With r²SCAN+D3(BJ), we obtain for Pt2Pd7 (P-31m) a density of states within about 0.2 eV of the Fermi level of 1.941 states/eV per atom. With r²SCAN, we obtain for the (0001) surface of C40 NbSi2 (P6222) (13.1 Å film) a density of states within about 0.2 eV of the Fermi level of 0.609 states/eV per atom. Calculations on a (110) thin film of MoNb4Ta4 (about 14 Å thick (on the ordered crystal's own axes), with Ti for the outermost Nb) with r²SCAN yield a density of states within about 0.2 eV of the Fermi level of 1.077 states/eV per atom, a spin polarisation near the Fermi level of 11.09 % and a largest spin moment on one atom of 1.326 μB. Calculations on Rh with r²SCAN yield a density of states within about 0.2 eV of the Fermi level of 1.258 states/eV per atom and a mean Fermi velocity of 6.345 10⁵ m/s. Calculations on a (010)-oriented surface of N5Ti2Zr3 (Immm, #71) (4.4 Å film) with r²SCAN+D3(BJ)+SOC (remark: doubtful) yield a density of states within about 0.2 eV of the Fermi level of 0.453 states/eV per atom. With HSE06, we obtain for the (110) surface of LaSc5Zn4 (P4/mmm) (9.4 Å film) a density of states within about 0.2 eV of the Fermi level of 0.837 states/eV per atom. Calculations on a (001) film of BaSnBi2 (about 9 Å thick (on the ordered crystal's own axes), with Sb for the outermost Bi) with HSE06 yield a density of states within about 0.2 eV of the Fermi level of 0.543 states/eV per atom. Calculations on MgV2Rh3 (P4/mmm) with HSE06 yield a density of states within about 0.2 eV of the Fermi level of 0.714 states/eV per atom. Calculations on a (10-10)-oriented surface of Rh2SnY (P63/mmc, #194) (3.8 Å film) with PBEsol yield a density of states within about 0.2 eV of the Fermi level of 0.816 states/eV per atom. Calculations on the (0001) surface of CdSb2 (P-3m1) (5.5 Å film) with LDA (remark: doubtful) yield a density of states within about 0.2 eV of the Fermi level of 0.800 states/eV per atom. Calculations on a (001)-oriented surface of beta-Cu4Ti (12.8 Å film) with r²SCAN yield a density of states within about 0.2 eV of the Fermi level of 0.561 states/eV per atom. With r²SCAN+rVV10, we obtain for a (001)-oriented surface of Co4Ge4ScSn2 (I-42m, #121) (4.1 Å film) a density of states within about 0.2 eV of the Fermi level of 0.653 states/eV per atom. Calculations on a (100)-oriented surface of Ag2SnY2 (P4/mbm, #127) (15.2 Å film) with HSE06 yield a density of states within about 0.2 eV of the Fermi level of 0.620 states/eV per atom. With HSE06, we obtain for Fe2Ir5Ni2 (C2/m, #12) (remark: not the ground state) a density of states within about 0.2 eV of the Fermi level of 0.532 states/eV per atom, a spin polarisation near the Fermi level of -13.99 % and a largest spin moment on one atom of 3.512 μB. With rev-vdW-DF2, we obtain for a (11-20)-oriented surface of AsHfPTi (P-3m1, #164) (7.2 Å film) a density of states within about 0.2 eV of the Fermi level of 0.718 states/eV per atom. Calculations on a (100)-oriented surface of GePtU (Imm2, #44) (6.5 Å film) with PBEsol yield a density of states within about 0.2 eV of the Fermi level of 2.035 states/eV per atom, a spin polarisation near the Fermi level of 76.34 % and a largest spin moment on one atom of 2.151 μB.